1. corundum-type Ga2O3, fluorine interstitial defect (F_{i}), -1 charge state, excluding phonon scattering by free carriers, isotropic average: HSE06 (partly with r²SCAN force constants) + T-matrix and Boltzmann transport (remark: the same calculation in r2SCAN missed its lab check on dopants that give free carriers; the defect's scattering is probably a little low) κL at room temperature with 1 × 10¹⁷ defects/cm³ 14.7 W/(m K), phonon heat conductivity for 1 × 10¹⁸ defects per cubic centimetre at room temperature 14.7 W/(m K), κL at room temperature with 1 × 10¹⁹ defects/cm³ 14.6 W/(m K), phononic thermal conductivity at room temperature with 1 × 10²⁰ defects per cubic centimeter 13.7 W/(m K), phonon thermal conductivity at room temperature and a defect density of 1 × 10²¹ cm⁻³ 9.80 W/(m K)
2. bixbyite In2O3 (space group Ia-3), sodium interstitial defect (Na_{i}), 1E20 defects/cc, defect charge +1, free-carrier scattering off: r²SCAN + T-matrix and Boltzmann transport (remark: this method missed its lab check on dopants that give free carriers; the defect's scattering is probably a little low) lattice thermal conductivity κL at room temperature with the defect modeled as a massless force-constant perturbation 12.3 W/(m K)